DFT results

Calculations on a Mo_Zr center (14-fold site) in Zr3GeN [Cmcm, #63] (sublattice concentration 1/18) with HSE06 hybrid DFT yield a substitution energy of 1.89 eV.
Calculations on Al substituting for Ga (next to 4 Sb) in Ga2AsSb [P3m1] (1 in 16) with SG4 yield a substitution energy of 0.13 eV.
With DFT-LDA, we obtain for a Sb_Te center in ordered KTe0.5S1.5 [P21/c, #14] (sublattice concentration 1/4) (remark: doubtful: it includes the strain energy of another functional's geometry) a substitution energy of 0.23 eV.
Calculations on an O_S center (site 4 of 7) in ordered InSe0.125S0.875 [Pm, #6] (sublattice concentration 1/14) with MACE-MPA-0+D3(BJ) (machine-learned potential) (remark: doubtful: it relaxed to a cell whose proportions differ from the given one's by over 8%) yield a substitution energy of -1.04 eV.
With r2SCAN+rVV10, we obtain for a Pb_Ga center (site 1 of 6) in InGa6P7 [R3m, #160] (sublattice concentration 1/18) a substitution energy of 2.35 eV.
Calculations on Ni substituting for Cu (6-fold site) in SrPtCu4 [P-6m2] (1 in 24) with r2SCAN meta-GGA yield a substitution energy of 0.31 eV.
With PET-OMat-S (machine-learned potential), we obtain for P substituting for Te (site 1 of 2) in Y8BTe4Se3 [R-3m] (1 in 8) a substitution energy of 0.87 eV.
With mBEEF, we obtain for I substituting for Se (site 1 of 3) in BaYBSe4 [P21/m] (1 in 16) (remark: doubtful: it includes the strain energy of another functional's geometry) a substitution energy of 0.99 eV.
With HSE06 hybrid DFT, we obtain for a Sb_Ti center in Hf2TiO6 [P42/mnm, #136] (sublattice concentration 1/4) a substitution energy of 6.99 eV.
Calculations on a Cl_Se center (next to 4 Cd) in Cd2HgSe3 [I-4m2, #119] (sublattice concentration 1/15) with DFT-LDA (remark: doubtful: it includes the strain energy of another functional's geometry) yield a substitution energy of 0.04 eV.
Calculations on a Pt_Hf center in NaCl-type hafnium(IV) carbide (sublattice concentration 1/16) with optB88-vdW (remark: doubtful: it includes the strain energy of another functional's geometry) yield a substitution energy of 5.06 eV.
Calculations on V substituting for Ge in Ge [P-3m1] (1 in 36) with DFT (PBEsol) (remark: doubtful) yield a substitution energy of 2.26 eV.